Ag5BiF8 (C2/m)
functional: r2SCAN meta-GGA
volume: 16.2 A^3/atom

Y3InS (Pm-3m)
functional: MS-PBEl
N(E) within ~0.2 eV of EF: 0.494 states/eV per atom

BeIn2SnAs2P2 (C2), at 2 GPa
functional: GGA-PBEsol
softest optical mode frequency at q = 0 (negative if unstable): 64.97 cm⁻¹

Cs2Ag2ZnHgSe4 (C222)
functional: AM05
remark: doubtful: the cell and its end members may not have kept one structure
ΔH_mix relative to CsAgHgSe2 (I-4m2) and CsAgZnSe2 (I-4m2): -9.086 meV atom⁻¹

In3TeS2 (C2/m, No. 12)
functional: PBEsol+D3(BJ)
volume: 28.3 A^3/atom

Gd3Cu2AgO6 (C2/m, No. 12)
functional: MACE-MPA-0 (machine-learned potential)
formation energy per atom: -2.41 eV/atom

VNb3C2P2 (P3m1)
functional: GGA-PBEsol
remark: without LO-TO splitting
top zone-centre optical mode: 636 cm⁻¹

Mg2Y2AgAu3 (I4mm, No. 107)
functional: GGA-PBEsol
N(E) within ~0.4 eV of EF: 0.534 states/eV per atom
arithmetic mean of the Voigt and Reuss shear moduli: 32.30 GPa
Young's modulus E in the Hill approximation: 85.74 GPa
highest zone-center phonon frequency of the computed cell: 233.6 cm⁻¹
ΔH_mix relative to MgYAu2 (P4/mmm) and MgYAg2 (P4/mmm): -6.610 meV atom⁻¹
ν (Hill average): 0.327

LuScSe2 (P4/mmm, No. 123)
functional: HSE06 hybrid DFT
bulk elastic modulus: 89 GPa

B3 aluminum phosphide, +3.6% uniaxial strain along [111], other dimensions held
functional: GGA-PBEsol
remark: without LO-TO splitting
top zone-centre optical mode: 419 cm⁻¹
expt.: unstrained AlP (F-43m): zone-centre TO phonon 13.2 THz

Sc3InN4 (Pm-3m)
functional: MGGAC
theoretical energy band gap: 1.11 eV

MgPbSeS (I41md, No. 109)
functional: GGA-PBEsol
volume: 23.4 A^3/atom

MgAl8 (I4/mmm, No. 139)
functional: r2SCAN meta-GGA
softest optical mode frequency at q = 0 (negative if unstable): 172.9 cm⁻¹

NaZn2GaO4 (I-42m, No. 121), +1% biaxial strain in the (110) plane
functional: r2SCAN meta-GGA
E_strain: 1.182 meV atom⁻¹
mean biaxial stress (tension positive): 1.566 GPa

3R-tungsten disulfide (R3m, No. 160), +2.25% shear strain between [11-20] and [0001]
functional: HSE06+D3
softest optical mode frequency at q = 0 (negative if unstable): 309.2 cm⁻¹

SrTa2O6 (strontium metatantalate) (P4/mmm, No. 123)
functional: r2SCAN meta-GGA
remark: without LO-TO splitting
top zone-centre optical mode: 906 cm⁻¹